With ωB97X-D3(BJ), we obtain for the gas-phase ligand exchange RuCl2(CO)3 + SiH3N(CH3)2 → Ru(N(CH3)2)Cl(CO)3 + SiH3Cl a Ru-Cl distance (reacting bond in the first reactant) of 2.31 Å, a Ru-Cl Mayer bond order (reacting bond in the first reactant) of 0.95, a Hirshfeld charge on the Ru in the first reactant of 0.39 e, a Si-N distance (reacting bond in the second reactant) of 1.72 Å, a Si-N Mayer bond order (reacting bond in the second reactant) of 1.11 and a Hirshfeld charge on the Si in the second reactant of 0.34 e.